First-principles data

When non-defect Si–Si bond near the interface of Si(001) covered by SiO2 (0.2 Å into the amorphous SiO2 from interface 2, total charge 0, reaction: Si-Si + HCl → Si-Cl + H-Si) is calculated with r2SCAN+rVV10 (remark: one path at one site in one model; an end point may not be fully relaxed; not checked against measurements), the IS energy referenced to the separated reactants, neutral site and gas-phase HCl is -0.10 eV.